DFT results

Formula, Space group, Case, Theory, Result, observed
ordered Hg₀.₇₅Zn₀.₂₅S, No. 121, "temperature: 600, bands: hse06, carriers: electrons, doping: 19", "AMSET without the carriers' screening of phonons (r²SCAN's bands fitted to HSE06's, with spin-orbit coupling)", "n-type Seebeck coefficient S (10¹⁹ cm⁻³, 600 K, AMSET) -129 μV/K; peak n-type thermoelectric power factor S²σ at 600 K from AMSET 3.0 μW/(cm K²); n-type PF_max at 600 K (AMSET, best axis) 3.1 μW/(cm K²); AMSET n-type PF_best/PF_worst at 600 K and the optimal doping for the best axis 1.1; ZT at optimal n-type doping (T = 600 K, assumed κL) 0.16", -
LiBaAs, P4/nmm, -, rev-vdW-DF2, mass density 4.69 g cm⁻³; ΔE vs. competing phases -47 meV per atom, -
TlAlP2, I-42d, -, r2SCAN meta-GGA, average volume per atom 23.6 Å^3/atom, -
SiPS, No. 62, -, r2SCAN meta-GGA, heat of formation -0.39 eV/atom, -
KNaHF, R3m, -, r2SCAN meta-GGA, mass density 2.08 g cm⁻³; ΔE vs. competing phases 49 meV per atom; cohesive energy (E_coh) 2.86 eV/atom, -
copper tantalum oxide Cu₂Ta₄O₁₁, No. 15, temperature: 300, r²SCAN+U, "r2SCAN+U BTE mean phonon thermal conductivity at room temperature neglecting phonon-isotope scattering 2.30 W/(m K); Γ_4ph/Γ_total of heat-carrying phonons at room temperature (r2SCAN+U, BTE) 13.6 %; phonon mean free path at 50% cumulative lattice thermal conductivity at room temperature (BTE, r2SCAN+U) 5.2 nm", -
intermetallic ZrFe₅, No. 216, -, r2SCAN meta-GGA, total magnetic moment per atom 1.96 μB per atom, -
keatite (SiO₂), -, -, r2SCAN meta-GGA, mass density 2.44 g cm⁻³; ΔE vs. competing phases 11 meV per atom; cohesive energy (E_coh) 6.46 eV/atom, "SiO2 (amorphous, silica glass): density = 2.21 g/cm³; SiO2 (quartz, P3121): cohesive energy = 1851 kJ/mol (0 K)"
Cu3Mg2SbO6, R-3c, -, r2SCAN meta-GGA, "lattice thermal conductivity along the most conductive direction at room temperature (BTE, r2SCAN) 17.67 W/(m K)", -
SnSb₂F₁₂, No. 205, -, HSE06+D3, total magnetic moment per atom 0.00 μB per atom, -
AgGaSi₂As₄, No. 121, -, r2SCAN meta-GGA, mass density 4.95 g cm⁻³; cohesive energy (E_coh) 3.40 eV/atom; DOS at the Fermi level 0.009 per eV per atom, -
bismuth copper oxide BiCu₂O₄, No. 15, -, r²SCAN+U, total magnetic moment per atom 0.00 μB per atom, -